Computed values

With r2SCAN+rVV10, we obtain for Sr₂Zn₃As₂O₂ [I4/mmm] a ΔE_f of -1.52 eV atom⁻¹.

Calculations on Cs₂AgScCl₆ [Fm3̄m] with DFT-PBE yield a ΔE_f of -1.84 eV atom⁻¹.

Measurements on EuF2 (Fm-3m) find a formation enthalpy of -1188 kJ/mol. Calculations on EuF₂ [Fm3̄m] with DFT-PBE yield a ΔE_f of -3.76 eV atom⁻¹.

Calculations on RuTaO₄ [Cmmm] with DFT-r2SCAN yield a ΔE_f of -2.14 eV atom⁻¹.